First-principles data

| crystal | space group | method | result |
|---|---|---|---|
| KCu2VSe4 | Ama2 | DFT (r2SCAN) | mean Bader charge on potassium atoms 0.87 e; mean Bader charge on copper atoms 0.38 e; mean Bader charge on vanadium atoms 1.38 e; mean Bader charge on selenium atoms -0.75 e |
| PdAu6Sn | Amm2 | DFT (r2SCAN) | mean Bader charge on palladium atoms -0.06 e; mean Bader charge on gold atoms -0.14 e; mean Bader charge on tin atoms 0.88 e |
| triclinic C8H17N5O2 | No. 2 | r²SCAN+rVV10 | mean Bader charge on carbon atoms 0.70 e; mean Bader charge on hydrogen atoms 0.20 e; mean Bader charge on oxygen atoms -1.21 e; mean Bader charge on nitrogen atoms -1.32 e |
| triclinic C20H15NO3 | No. 2 | r²SCAN+rVV10 | mean Bader charge on carbon atoms 0.15 e; mean Bader charge on hydrogen atoms 0.14 e; mean Bader charge on oxygen atoms -1.24 e; mean Bader charge on nitrogen atoms -1.33 e |
| cubic PtAuBi | No. 216 | DFT (r2SCAN) | mean Bader charge on platinum atoms -0.58 e; mean Bader charge on gold atoms -0.26 e; mean Bader charge on bismuth atoms 0.84 e |
| cubic GaSi23 | No. 223 | DFT (r2SCAN) | mean Bader charge on gallium atoms 0.40 e; mean Bader charge on silicon atoms -0.02 e |
| rhombohedral Rb4Sr3UO8 | No. 166 | DFT (r2SCAN) | mean Bader charge on rubidium atoms 0.81 e; mean Bader charge on strontium atoms 1.55 e; mean Bader charge on uranium atoms 2.89 e; mean Bader charge on oxygen atoms -1.35 e |
| cubic UCo | No. 199 | DFT (r2SCAN) | mean Bader charge on uranium atoms 0.67 e; mean Bader charge on cobalt atoms -0.67 e |